According to r²SCAN with semicore states, a Zn atom (bonded to 4 O at 1.92 to 2.04 Å) in amorphous InGaZnO4 (cooled at 3 K/ps) (defect-free, quenched sample 3) (remark: such values missed their lab check; a learned potential made the glass) has a ⁶⁷Zn quadrupolar coupling constant C_Q of -24.8 MHz.